Calculated properties

one-shot HSE06 on r2SCAN+rVV10 orbitals and geometries run on freestanding Hf₀.₅Zr₀.₅O₂ membrane with (011) faces and 8 cation layers, derived from the polar oIII polymorph (Pca2_1), polar axis c, Hf and Zr in alternate planes, with 1 × (O replaced by NH) on each face per 37 Å² cell, faces named by its polarization as cut (remark: not checked against measurements; the film left that phase as it relaxed, and what it became depends on the search; rough, as the bare film leaves this phase) finished: ΔE_rxn of the bare slab with NH₃, evolving H₂O, per O exchanged for NH (negative if exothermic) = 1.149 eV
LDA on r2SCAN+rVV10 geometries run on freestanding ZrO₂ membrane with (001) faces and 6 cation layers, derived from the polar oIII polymorph (Pca2_1), polar axis c, 1×2 cell, with 1 × (F⁻ added on the positive face and O replaced by F on the negative face) per 53 Å² cell (remark: not checked against measurements; includes the effect of the field from its faces' net charge; rough, as the bare film leaves this phase) finished: reaction energy per pair of surface charges added to the bare film, consuming HF and releasing H₂O (negative = favorable) = -2.926 eV
one-shot HSE06 on r2SCAN+rVV10 orbitals and geometries run on freestanding HfO₂ membrane with (001) faces and 6 cation layers, derived from the polar oIII polymorph (Pca2_1), polar axis c, with 1 × (O replaced by N on the positive face and O replaced by F on the negative face) per 26 Å² cell (remark: not checked against measurements; rough, as the bare film leaves this phase) finished: energy change from the bare film (per pair of charges put on the faces, taking up HF and NH3 and giving off H2O, negative if favorable) = 2.719 eV